Calculated properties

mBEEF run on PtAu2 (I4/mmm, tetragonal), neutral Pt self-interstitial (Pt_i), supercell of 27 atoms, under gold-rich conditions (remark: doubtful: it includes the strain energy of another functional's geometry) finished: formation energy = 4.08 eV
r2SCAN+D3(BJ) run on Ti2NbSi6 (C222, orthorhombic), (001) surface plane, film thickness 13.1 Å finished: density of states within about 0.2 eV of the Fermi level = 0.498 states/eV per atom
GGA-PBEsol run on MgTi2Pd9 (P4/mmm, tetragonal), neutral Ti vacancy defect (Vac_Ti), 48-atom supercell, referenced to the pure elements finished: formation energy = 4.35 eV
r²SCAN run on K3Ir2O6 (R-3, rhombohedral), Ba incorporated on the K sublattice (Ba_K), site fraction 1/12 finished: calculated widest gap near the Fermi level = 0.215 eV, calculated gap between filled and empty levels = 0.215 eV
HSE12 run on YCo2BGe (I4mm, tetragonal), (100) surface plane, film thickness 3.7 Å (remark: doubtful) finished: density of states within about 0.2 eV of the Fermi level = 0.211 states/eV per atom
HSE run on wattersite CrHg5O6, Al incorporated on the Hg sublattice (Al_Hg) (site 1 of 3), site fraction 1/10 (remark: doubtful: it includes the strain energy of another functional's geometry) finished: substitution energy = -5.38 eV
HSE run on TiPt3, (100) film, about 8 Å thick, with Ir for the outermost Pt (remark: doubtful: this k-mesh is coarse for a metal) finished: work function = 4.65 eV
MACE-MPA-0 (machine-learned potential) run on BaCa2Br6 (P-31m, trigonal), neutral Br vacancy defect (Vac_Br), 27-atom supercell, referenced to the pure elements finished: formation energy = 3.31 eV
GGA-PBEsol run on MnAl5 (P-62m, hexagonal), (10-10) surface plane, film thickness 4.0 Å (remark: doubtful) finished: surface energy = 1.44 J/m²
SCAN run on Ru4AlGe5 (Amm2) (remark: doubtful: it includes the strain energy of another functional's geometry) finished: formation energy = -0.20 eV per atom
LDA run on Ti5V3C2N2 (Cm), (010) surface, 3.4 Å film finished: density of states within about 0.2 eV of the Fermi level = 0.947 states/eV per atom
r²SCAN run on Mg2Y6C (C2/m), (001) surface, 22.7 Å film (remark: doubtful: it includes the strain energy of another functional's geometry) finished: surface energy = 1.06 J/m²
GGA-PBEsol run on Ca4MgTe5 (R-3m, rhombohedral), (11-20) surface plane, film thickness 4.4 Å finished: ionization potential = 4.81 eV
HSE run on InAlAsSb (Pmn2_1, orthorhombic) finished: calculated widest gap near the Fermi level = 1.047 eV, calculated gap between filled and empty levels = 1.047 eV
r²SCAN run on Fe6CoGe (P4/mmm, tetragonal), neutral Ge-on-Co antisite (Ge_Co), 32-atom supercell, referenced to the pure elements finished: formation energy = 0.49 eV
MS-PBEl run on Sc3Pd2Al2Ga2 (Pm, monoclinic) finished: density of states within about 0.4 eV of the Fermi level = 0.549 states/eV per atom